DFT results

1. RbGe4Nb16Te16 [P4/m]: r²SCAN+rVV10 energy of formation -0.6 eV per atom
2. Pt₃Tl₂ [#194]: r2SCAN meta-GGA energy of formation 0.0 eV per atom